Computed values

gas-phase ion-pair formation e⁻ + InCl2(NMe2) → InCl2⁻ + NMe2⁺ + e⁻ / r2SCAN-D4//ωB97X-D3(BJ) (remark: not checked against measurements; a ground state's spin is unsure; the ion is taken intact, though it has a lower isomer) / thermochemical threshold at 0 K 7.49 eV
the gas-phase ion-pair formation e⁻ + AlMe2(OSiMe3) → AlMe(OSiMe3)⁺ (rearranged) + CH3⁻ + e⁻ / PBE0-D3(BJ)//ωB97X-D3(BJ) (remark: not checked against measurements) / thermochemical threshold at 0 K 9.61 eV
the gas-phase dissociative ionization e⁻ + Ge(OH)(dmamp) → Ge(OH) + dmamp⁺ (rearranged) + 2 e⁻, dmamp: 1-dimethylamino-2-methyl-2-propoxo / r2SCAN-D4//ωB97X-D3(BJ) (remark: not checked against measurements) / thermochemical threshold at 0 K 9.20 eV
reaction CHF2Br(g) + e⁻ → CHFBr⁺(g) + F⁻(g) + e⁻ / r2SCAN-D4//ωB97X-D3(BJ) (remark: not checked against measurements) / thermochemical threshold at 0 K 10.01 eV
loss of H⁻ from NbH4 on gas-phase electron attachment to leave neutral NbH3 / ωB97M-V//ωB97X-D3(BJ) (remark: not checked against measurements; a structure keeps a stray imaginary mode) / thermochemical threshold at 0 K 1.97 eV
the gas-phase ion-pair formation e⁻ + Ru(C2H4)(CO)3 → Ru(C2H4)(CO)2⁻ + CO⁺ + e⁻ / ωB97M-V//ωB97X-D3(BJ) (remark: not checked against measurements) / thermochemical threshold at 0 K 14.16 eV
gas-phase dissociative ionization e⁻ + BMe(NH2)2 → BMe(NH2) + NH2⁺ + 2 e⁻ / ωB97M-V//ωB97X-D3(BJ) (remark: not checked against measurements) / thermochemical threshold at 0 K 16.63 eV
gas-phase ion-pair formation e⁻ + TaCl3(OMe) → TaCl3⁻ + OCH3⁺ (rearranged) + e⁻ / r2SCAN-D4//ωB97X-D3(BJ) (remark: not checked against measurements; a ground state's spin is unsure) / thermochemical threshold at 0 K 10.58 eV
gas-phase dissociative electron attachment e⁻ + Sn(hmds) → Sn + hmds⁻, hmds: bis(trimethylsilyl)amido / ωB97M-V//ωB97X-D3(BJ) (remark: not checked against measurements; an atom's spin-orbit lowering may be too small) / thermochemical threshold at 0 K 0.61 eV
gas-phase dissociative electron attachment e⁻ + P(NMe2) → P + NMe2⁻ / B2GP-PLYP-D3(BJ)//ωB97X-D3(BJ) (remark: not checked against measurements) / thermochemical threshold at 0 K 2.32 eV
Au⁻ formation via the gas-phase ion-pair process Au(N2) + e → Au⁻ + N2⁺ + e / CCSD(T)//ωB97X-D3(BJ) (remark: not checked against measurements) / thermochemical threshold at 0 K 13.29 eV
loss of F⁻ from TiF2 on gas-phase electron attachment to leave neutral TiF / PBE0-D3(BJ)//ωB97X-D3(BJ) (remark: not checked against measurements) / thermochemical threshold at 0 K 3.04 eV
the gas-phase dissociative ionization e⁻ + CF3CH2CF3 → CF3CH2 + CF3⁺ + 2 e⁻, parent molecule: 1,1,1,3,3,3-hexafluoropropane / r2SCAN-D4//ωB97X-D3(BJ) / thermochemical threshold at 0 K 12.93 eV
the gas-phase dissociative ionization e⁻ + Ti(SMe)4 → Ti(SMe)3 + SMe⁺ + 2 e⁻ / r2SCAN-D4//ωB97X-D3(BJ) (remark: not checked against measurements) / thermochemical threshold at 0 K 12.22 eV
gas-phase negative ion formation via e⁻ + MnCl(CO)4 → Mn(CO)4⁻ + Cl / r2SCAN-D4//ωB97X-D3(BJ) (remark: not checked against measurements; the double hybrid and the other functionals disagree) / thermochemical threshold at 0 K 1.29 eV
gas-phase ion-pair formation e⁻ + SiH2(NEt2)2 → SiH(NEt2)2⁺ + H⁻ + e⁻ / r2SCAN-D4//ωB97X-D3(BJ) (remark: not checked against measurements) / thermochemical threshold at 0 K 8.32 eV